First-principles data

Q: What does PET-OMat-S+D3(BJ) (machine-learned potential) give for Hg7S5Se2 (R3m)?
A: The formation enthalpy is -0.18 eV/atom.

Q: What does r²SCAN give for InGaScSb3 (I4mm) (remark: doubtful: it includes the strain energy of another functional's geometry)?
A: The formation enthalpy is -0.31 eV/atom.

Task: estimate the PBE result for Pb2MnHgO4 (P4/mmm).
Answer: formation enthalpy -1.11 eV/atom

Q: What does MACE-MPA-0 (machine-learned potential) give for Mg14AlSb (P-6m2)?
A: The formation enthalpy is -0.02 eV/atom.

Task: estimate the r²SCAN result for Mg3CdSe2Te2 (Pmmm).
Answer: formation enthalpy -0.98 eV/atom

Q: What does r²SCAN give for ordered PbGe0.5Sn0.5 (P-6m2)?
A: The formation enthalpy is 0.20 eV/atom.

Task: estimate the PET-OMat-S (machine-learned potential) result for a two-dimensional structure of HfWSe2Te2.
Answer: formation enthalpy -0.53 eV/atom

Task: estimate the LDA result for Pd2AuLi (Fm-3m).
Answer: formation enthalpy -0.26 eV/atom